Computed values

Formula, System, Method, Remark, "Removal energy at the easiest site found, with any ligands taken from the surface [eV]"
"fluorinated monoclinic ZrO₂(001) surface bearing 7.5 bridging F/nm², after 3.7 O/nm² were each substituted by 2 F", "removal of one surface atom as ZrF4(g), 1.07 nm² cell", r²SCAN+rVV10, not checked against measurements; an upper bound, 4.46
initially clean GaAs(110) after adsorption of 13.3 F atoms per nm², "removal of one surface atom as AsF3(g), 1.35 nm² cell", r²SCAN+rVV10, "not checked against measurements; a rebuilt layer, which a real surface needn't reach; an upper bound", 4.04
initially clean In₀.₅Ga₀.₅As(110) after adsorption of 11.0 Cl atoms per nm², "removal of one surface atom as GaCl3(g), 1.46 nm² cell", r²SCAN+rVV10, "not checked against measurements; a rebuilt layer, which a real surface needn't reach; an upper bound; the alloy is an ordered stand-in", 1.42
"Ge(100)-(2×1) passivated with one H per dimer atom, in which 6.3 H/nm² have been swapped for F", "removal of one surface atom as GeF2(g), 1.28 nm² cell", r²SCAN+rVV10, not checked against measurements; an upper bound, 2.93